First-principles data

formula, system, functional, remark, Δz of P from the topmost clean-surface atoms (positive outward) [Å], P–Si NN distance [Å], P–Ti NN distance [Å], AIM atomic charge q_P [e]
transition state for diffusion of P into the Si/Ti-terminated C54-TiSi2(131) surface, "axes a < b < c, 1.4 P atoms/nm², between its most stable site up to 2.15 Å deep and that 2.15 to 4.3 Å deep", rev-vdW-DF2, the saddle leads to a state with a displaced host atom, -3.64, 2.22, 2.32, -1.55